{"formula": "NF₃", "sg": "P3̄, no. 147", "xc": "the Bethe-Salpeter equation for an X-ray absorption spectrum (on r²SCAN's bands)", "F K-edge XANES first-peak cross section (BSE) [Mb]": 4.81}